With r2SCAN+rVV10, we obtain for marcasite-type NiSb$_{2}$ (010)/trigonal GeO$_{2}$ (10$\bar{1}$0) a shortest interfacial contact distance of 1.96 angstrom.

Calculations on R-3m AgScO2(0001) on R-3c LaAlO3(01-12), fit 3 with r2SCAN+rVV10 yield a shortest interfacial contact distance of 2.21 angstrom.

With r2SCAN+rVV10, we obtain for tetragonal Ta$_{2}$B (101)/orthorhombic Ta$_{5}$B$_{6}$ (010) a shortest interfacial contact distance of 1.75 angstrom.

With r2SCAN+rVV10, we obtain for orthorhombic PdSi (011)/rhombohedral Ge$_{4}$As$_{2}$Te$_{7}$ (0001) a shortest interfacial contact distance of 2.59 angstrom and an interface dipole potential of 0.469 eV.